Calculations on a surface Al atom (bonded to 4 O; 3.1 Å below the adsorbate-free surface's top heavy atom) beside reacted Mo(NMe2)4 (turned into C8H25MoN4 (with H from the slab, on O)) on amorphous Al$_{2}$O$_{3}$ with a surface OH density of 7.2 nm⁻² (θ = 0.90 nm⁻²) with PBEsol ΔSCF on r2SCAN+rVV10 geometries (remark: its lab check passed, but had no case like this; one small patch, and a learned potential made the glass; the surface is metastable, as it has a lower form; its calibration, in a metal, may not carry over; other products may be lower) yield an Al 2p3/2 core-level binding energy (CLBE, from the surface's pre-adsorption vacuum level, aligned to one measured peak) of 79.20 eV.